Simulation summary

Within LAK on r²SCAN geometries, an O atom (bonded to 4 In; 3.01 Å from the defect) at interstitial H (charge +1; as a hydroxyl; nearest metals Zn at 2.5 Å, In at 2.6 Å, In at 2.6 Å, In at 2.7 Å and Ga at 2.9 Å) in amorphous InGaZnO4 of low density (5.53 g/cm³) (remark: such values missed their lab check; a learned potential made the glass) is found to have a quadrupole coupling C_Q of ¹⁷O of 1.98 MHz.